DFT results

At the HSE06@PBE level, GaAlMgO4 (space group No. 74) shows a calculated band gap E_g of 5.69 eV. At the DFT-PBE level, WMoN2 (space group No. 187) (keeping the CrWN2 lattice) shows a DOS within ~0.2 eV of E_F of 0.446 states/eV per atom and an average Fermi velocity of 7.182 10⁵ m/s. According to vdW-DF-C09, SnPbSSe (space group No. 38) (under uniaxial strain of -0.8% in the [100] direction) has a volume of 25.8 Å3/atom. According to revPBE, B2 MoW (space group No. 221) (optimized from the CsCl prototype) has a formation enthalpy of -0.02 eV atom⁻¹. According to MACE-MPA-0 (machine-learned potential), Sn2CdCuO6 (space group No. 146) (remark: without LO-TO splitting) has a top zone-centre optical mode of 552 cm-1. According to DFT-PBE, PtPdRb4C4 (space group No. 12) (+4.5% shear deformation between [010] and [100]) has a calculated band gap E_g of 1.29 eV. At the DFT-PBEsol level, SnPdAg2 (space group No. 6) (under uniaxial strain of -2% in the [001] direction) shows a calculated band gap E_g of 0.00 eV. At the r2SCAN+rVV10 level, Pb4SSeTe2 (space group No. 10) shows a calculated band gap E_g of 0.86 eV. At the DFT-PBE level, Zn4MgS3Se2 (space group No. 160) shows a volume of 22.6 Å3/atom. According to DFT-PBEsol, Ag2CaGeO4 (space group No. 121) has a G_H of 8.61 GPa, a VRH Young's modulus of 25.07 GPa, a C11 of 119.0 GPa, a C12 of 94.22 GPa and a C13 of 83.88 GPa. According to PET-OMat-S (machine-learned potential), Zr2VCN2 (space group No. 71) has a volume of 11.4 Å3/atom. At the revTPSS level, Hg3Mg5 (space group No. 193) (remark: doubtful) shows a DOS within ~0.4 eV of E_F of 0.311 states/eV per atom. According to DFT-PBEsol, TaErO2S2 (space group No. 166) has a degree of spin polarisation around E_F of -89.39 % and a largest on-site spin moment of 2.607 μB. At the DFT-PBEsol level, sulvanite-type NbCu3S4 (under uniaxial strain of -1% in the [001] direction) shows a CBM effective mass of 1.16 m₀. At the SevenNet-0 (machine-learned potential) level, Mo3Hf3C2N4 (space group No. 164) (at a pressure of 10 GPa) shows a volume of 11.0 Å3/atom. According to DFT-r2SCAN, SnGe7SSe7 (space group No. 6) (remark: doubtful) has a CBM effective mass of 0.29 m₀.